First-principles data

Task: estimate the DD-PBE0 on HSE06 geometries result for the Mg-vacancy pair (Mg_Ti–V_O) in rutile titania (charge -1, spin 1/2, about C1 symmetry, nucleus: Ti with 6 O at 1.91 to 2.03 Å, 3.53 Å from the atom with the most spin, mean of 2 alike) (remark: not checked against measurements).
Answer: quadrupole coupling constant eQV_zz/h for titanium-47 -13.7 MHz

Q: What does r2SCAN on HSE06 geometries give for Ga on Hf's site next to Ti on Hf's site in HfZrO4 (space group Pc) (polar orthorhombic phase, Hf and Zr in alternate (001) planes, charge 0, spin 1/2, about C1 symmetry, nucleus: Ti with 7 O at 1.85 to 2.38 Å, part of the defect, 1.85 Å from the atom with the most spin) (remark: not checked against measurements; a lower, rearranged state exists; the sign means little, as η is near 1)?
A: The quadrupole coupling constant eQV_zz/h for titanium-47 is -41.7 MHz.

Task: estimate the PBEsol on HSE06 geometries result for the Lu-Ti pair (Lu_Hf–Ti_Hf) in m-hafnium dioxide (charge +1, spin 1, about C1 symmetry, nucleus: Ti with 7 O at 1.82 to 2.22 Å, part of the defect, 2.08 Å from the atom with the most spin) (remark: not checked against measurements).
Answer: quadrupole coupling constant eQV_zz/h for titanium-47 23.9 MHz

Q: What does HSE06 give for Cl on C's site next to Ti on Si's site in 4H-SiC (space group P63mc) (4H polytype, charge +1, spin 1, on the quasi-cubic site of C and the quasi-cubic site of Si, about Cs symmetry, nucleus: Ti with 4 C at 1.96 to 2.38 Å, 1 Cl at 2.41 Å and 1 Si at 2.63 Å, part of the defect and with the most spin) (remark: not checked against measurements; the ground state is unsure)?
A: The quadrupole coupling constant eQV_zz/h for titanium-47 is 50.8 MHz and the η is 0.53.

Q: What does PBEsol on HSE06 geometries give for the Ti-vacancy pair (Ti_Mg–V_Mg) in periclase (magnesia) (charge +2, spin 1, about C2v symmetry, nucleus: Ti with 6 O at 1.88 to 2.10 Å, part of the defect, 4.58 Å from the atom with the most spin) (remark: not checked against measurements; HSE06, which gave the structure, may spread the hole too far)?
A: The quadrupole coupling constant eQV_zz/h for titanium-47 is -14.8 MHz.

Task: estimate the r2SCAN on HSE06 geometries result for Cd replacing Ti (Cd_Ti) in antiferrodistortive strontium titanium oxide (charge -1, spin 1/2, about C1 symmetry, nucleus: Ti with 6 O at 1.87 to 2.05 Å, 2.02 Å from the atom with the most spin) (remark: this charge is never the stable one; some of the distortion may be the host's own).
Answer: quadrupole coupling constant eQV_zz/h for titanium-47 -26.1 MHz and net spin within the atom's Voronoi cell -0.025 electrons